First-principles data

At the r²SCAN level, TaTiCo2 in Pmmm, No. 47 (P4/mmm atomic arrangement) shows a cell volume per atom of 13.5 Å³ per atom.